Within HISS, Mg$_2$La$_3$In(110) in P4/mmm, #123 (8.3 Å film) (remark: doubtful: it includes the strain energy of another functional's geometry) is found to have a surface energy of 0.8 J m-2.

Within HSE06, RbCa$_2$Cl$_5$(100) in Immm, #71 (10.5 Å film) is found to have a surface energy of 0.3 J m-2.

Within SevenNet-0 (machine-learned potential), Pt$_2$Pd(110) in I4/mmm, #139 (7.8 Å film) is found to have a surface energy of 1.6 J m-2.

The (11-20) surface of kotulskite (palladium monotelluride) in P6$_3$/mmc, #194 (8.3 Å film) was studied in r²SCAN+rVV10 (remark: doubtful: it includes the strain energy of another functional's geometry), where its surface energy equals 0.7 J m-2.